Simulation summary

C40 chromium disilicide(0001), 10.5 Å thick; rSCAN (remark: doubtful: it includes the strain energy of another functional's geometry); surface energy per unit area: 2.0 J/m^2
LaAg₈Te₆(10-11) (R-3), 12.6 Å thick; hybrid DFT (HSE06) (remark: doubtful: it includes the strain energy of another functional's geometry); surface energy per unit area: 0.3 J/m^2
La₂GaTe(11-20) (R-3m), 4.3 Å thick; DFT (r2SCAN); surface energy per unit area: 0.8 J/m^2
La₄YGa₅(110) (P4/mmm), 7.8 Å thick; DFT (PBEsol); surface energy per unit area: 1.1 J/m^2
HfNb₂C₃(10-10) (P-3m1), 11.0 Å thick; MS-PBEl (remark: doubtful: it includes the strain energy of another functional's geometry); surface energy per unit area: 3.5 J/m^2
La₂NiGa₆(110) (Fm-3m), 9.4 Å thick; MACE-MPA-0 (machine-learned potential); surface energy per unit area: 0.9 J/m^2
CsCl-type TmAu(110), 7.5 Å thick; DFT (r2SCAN) (remark: doubtful: the cells may be in different spin or electronic states, so their differences needn't come from the stated change); surface energy per unit area: 0.6 J/m^2
Y₄AgZn(101) (P4/mmm), 10.2 Å thick; rev-vdW-DF2 (remark: doubtful: it includes the strain energy of another functional's geometry); surface energy per unit area: 1.3 J/m^2
AcHO₂(100) (P2₁/m), 17.3 Å thick; r²SCAN+D3(BJ)-ATM (remark: doubtful: it includes the strain energy of another functional's geometry); surface energy per unit area: 0.6 J/m^2
InGaPAs(010) (Pmm2), 18.3 Å thick; HISS (remark: doubtful: it includes the strain energy of another functional's geometry); surface energy per unit area: 0.7 J/m^2
BeZnS₂(100) (Pna2₁), 12.4 Å thick; DFT (PBEsol); surface energy per unit area: 0.6 J/m^2
MgZr₃Ti₂(110) (P4/mmm), 6.4 Å thick; DFT (PBEsol); surface energy per unit area: 1.6 J/m^2
SrRhGe₃(100) (I4mm), 8.8 Å thick; DFT (r2SCAN); surface energy per unit area: 0.9 J/m^2
TaAlN₂(11-20) (P3m1), 9.3 Å thick; PET-OMat-S (machine-learned potential); surface energy per unit area: 1.4 J/m^2
Cs₂CuAuCl₆(100) (I4/mmm), 14.2 Å thick; MS0 (remark: doubtful: it includes the strain energy of another functional's geometry); surface energy per unit area: 0.1 J/m^2
CaZnPtGe₂(100) (I-4m2), 6.2 Å thick; hybrid DFT (HSE06) (remark: doubtful: it includes the strain energy of another functional's geometry); surface energy per unit area: 1.0 J/m^2
TaNi₄Ga(010) (C2/m), 11.7 Å thick; PET-OMat-S (machine-learned potential); surface energy per unit area: 2.2 J/m^2
TaPt₄(110) (I4/m), 13.3 Å thick; EAM (force field); surface energy per unit area: 2.1 J/m^2
FrRuF₆(11-20) (R-3m), 8.1 Å thick; HISS (remark: doubtful: it includes the strain energy of another functional's geometry); surface energy per unit area: 0.1 J/m^2
Zr₈N₂O(010) (C2/m), 7.6 Å thick; hybrid DFT (HSE06) (remark: doubtful: it includes the strain energy of another functional's geometry); surface energy per unit area: 2.2 J/m^2
SnTe₅(100) (P2/m), 21.9 Å thick; optB86b-vdW (remark: doubtful: it includes the strain energy of another functional's geometry); surface energy per unit area: 0.4 J/m^2
CaZnPb(11-20) (P6₃mc), 11.8 Å thick; DFT (r2SCAN); surface energy per unit area: 0.8 J/m^2
InAl₂NAs₂(010) (Cm), 3.7 Å thick; MS-PBEl (remark: doubtful: it includes the strain energy of another functional's geometry); surface energy per unit area: 0.4 J/m^2
YPt₃As(100) (I4mm), 6.0 Å thick; DFT-LDA (remark: doubtful: it includes the strain energy of another functional's geometry); surface energy per unit area: 1.8 J/m^2
Zr₂CrZn(110) (P4/mmm), 4.6 Å thick; DFT (PBEsol); surface energy per unit area: 1.8 J/m^2
MoPt₄(100) (I4/m), 15.5 Å thick; HISS (remark: doubtful: it includes the strain energy of another functional's geometry); surface energy per unit area: 2.7 J/m^2
CoPt₂Al₄(0001) (R-3m), 13.5 Å thick; DFT (PBEsol); surface energy per unit area: 1.5 J/m^2
Y₅InSe₄(100) (I4/m), 9.2 Å thick; MS-B86bl (remark: doubtful: it includes the strain energy of another functional's geometry); surface energy per unit area: 0.7 J/m^2
beta-uranium disilicide(11-20) (P6/mmm), 4.0 Å thick; DFT (PBEsol); surface energy per unit area: 1.6 J/m^2
HfTi7N4 (Imm2), (010) surface, 10.4 Å film; DFT (r2SCAN); surface energy per unit area: 2.5 J/m^2
Ir₆Al₂B(111) (Fm-3m), 9.1 Å thick; PET-OMAD-S (machine-learned potential); surface energy per unit area: 2.2 J/m^2
Co₃Ni₃Cu(0001) (P6₃/m), 10.0 Å thick; DFT (PBEsol); surface energy per unit area: 2.3 J/m^2